Calculated properties

1. 4H-SiC (space group P63mc), B on C's site next to Mg on Si's site, 4H polytype, charge 0, spin 1/2, on the hexagonal site of Si and the quasi-cubic site of C, about C1 symmetry, nucleus: C with 4 Si at 1.88 to 1.89 Å, 2.9 Å from the atom with the most spin: DD-PBE0 on HSE06 geometries (remark: this charge is never the stable one) A<sub>iso</sub>(¹³C) 9.88 MHz, axial component b of the carbon-13 hyperfine tensor (A∥ = a + 2b) 6.35 MHz, ∫(ρ↑ − ρ↓) dV over the atom's Voronoi cell 0.057 electrons
2. C (space group Fd-3m), Si on C's site next to interstitial C, charge +1, spin 1/2, about Cs symmetry, nucleus: C with 3 C at 1.40 to 1.49 Å and 1 Si at 1.78 Å, 2.12 Å from the atom with the most spin: PBEsol on HSE06 geometries A<sub>iso</sub>(¹³C) 90.4 MHz, axial component b of the carbon-13 hyperfine tensor (A∥ = a + 2b) 11.5 MHz, ∫(ρ↑ − ρ↓) dV over the atom's Voronoi cell 0.096 electrons